Simulation summary

formula	theory	remark	rate per path of exchange with a surface atom (25 °C) [s⁻¹]	rate per path of exchange with a surface atom (100 °C) [s⁻¹]	rate per path of exchange with a surface atom (250 °C) [s⁻¹]	rate per path of exchange with a surface atom (400 °C) [s⁻¹]
single Mo adatom on the Cu(100) surface whose outermost layer is one-quarter Pd	transition-state theory on PBEsol with r2SCAN+rVV10's prefactor	not checked against measurements; the added element's arrangement is assumed; the prefactor is assumed, and may be tenfold off	3300	200000	2.3e+07	3.1e+08